When one additional Cl atom incorporated in an amorphous Ti42Si8N50 matrix (in one cell, at the highest saddle of the easiest endless path, with nearby atoms Ti 2.24, Ti 2.37, Si 2.44, Ti 2.47, N 2.57 Å away) is calculated with r2SCAN meta-GGA (remark: a learned potential made the glass), the Bader charge of Cl is -0.71 e, the rough partial volume of Cl is 13.9 Å³ and the largest displacement of a host atom (one of N) is 1.28 Å.
When silicon at the oxygen position in rutile germanium(IV) oxide (space group No. 136) is calculated with DD-RSH-CAM (remark: the host's gap may be too wide), the transition level above valence band (+4/+2) is 3.44 eV, the transition level below conduction band (+4/+2) is 1.79 eV, the transition level above valence band (+2/0) is 4.39 eV and the transition level below conduction band (+2/0) is 0.85 eV.
When Sc,F-codoped polar orthorhombic HfO2 (Pca2₁) with Sc on 3.12% of cation sites and F on 1.56% of anion sites (σ = 0, one Hf31ScO63F SQS supercell, coherent polarization reversal with polar/spacer layer exchange) is calculated with DFT-LDA (remark: not checked against measurements), the energy of the reversed state relative to the start, with the dopants left in place is 17.2 meV per formula unit and the spontaneous polarization (half the charge switched along c) is 55.8 μC/cm².
When the oxidative addition Rh(acac)(g) + H2(g) → RhH2(acac)(g) (acac: acetylacetonate) is calculated with ωB97X-D3(BJ) (remark: a species has a lower, rearranged form), the H-H distance (broken bond, in the product) is 1.88 Å, the H-H Mayer bond order (broken bond, in the product) is 0.05, the Rh-H distance (shorter new bond in the product) is 1.52 Å, the Rh-H Mayer bond order (shorter new bond in the product) is 0.93, the Rh-H distance (longer new bond in the product) is 1.53 Å and the Rh-H Mayer bond order (longer new bond in the product) is 0.92.